DFT results

rhombohedral ZnAlAsTe (space group R3m) by r2SCAN → electron effective mass 0.13 m_e
orthorhombic Ga3PAsSb (space group Imm2) by PBEsol (remark: doubtful: the gap is so narrow that the bands may be inverted) → electron effective mass 0.03 m_e
orthorhombic InAl3P2SbAs (space group Amm2) by MS0 → electron effective mass 0.30 m_e
monoclinic Ba2BiNbO6 (space group C2/m) by r²SCAN+D3(BJ) → electron effective mass 0.53 m_e
trigonal GeSn2C3 (space group P3m1) by PBEsol → electron effective mass 0.13 m_e
rhombohedral Sr2LaRuO6 (space group R-3) by r2SCAN (remark: not the ground state) → electron effective mass 0.89 m_e
orthorhombic AlInGa4P2As4 (space group C222) by HSEsol → electron effective mass 0.10 m_e
rhombohedral CsKS (space group R-3m) by LDA → electron effective mass 0.56 m_e
tetragonal LiNaSO4 (space group I-4) by TM → electron effective mass 0.60 m_e
tetragonal In2AlAs2Sb (space group I-4m2) by mBEEF → electron effective mass 0.04 m_e
rhombohedral Y2LuAlO6 (space group R-3) by r2SCAN → electron effective mass 0.58 m_e
hexagonal CuAgAl2O4 (space group P-6m2), superlattice with 1/1 periodicity by LAK → electron effective mass 0.81 m_e